{"formula": "N on O's site in amorphous InGaZnO4 (cooled at 270 K/ps)", "case": "at an O site originally bonded to Ga at 1.83 Å, Zn at 2.02 Å, In at 2.14 Å, In at 2.21 Å", "xc": "HISS", "remark": "a learned potential made the glass; not checked against measurements, and a related check on crystals missed; a single hole may be bound too weakly; one site in one model", "correlation energy U including structural relaxation [eV]": 0.11}